First-principles data

Q: What does GGA-PBE give for MoTaO4 (space group P21/c) (shear strain of +3.38% between the [001] and [010] directions)?
A: The net magnetic moment μ is 0.49 μB per atom.

Task: estimate the GGA-PBEsol result for ordered Sn0.5Si1.5GeC (space group Pm) (under an applied pressure of 15 GPa).
Answer: volume per atom 13.9 A^3/atom

Task: estimate the r²SCAN result for IrMo3 (space group Pm-3n) ((001) biaxial strain, ε = +2.4%).
Answer: electronic density of states near the Fermi level (within about 0.2 eV) 1.153 states/eV per atom

Q: What does r2SCAN+SOC give for PtPdSi (space group P-62m)?
A: The formation enthalpy is -0.71 eV/atom.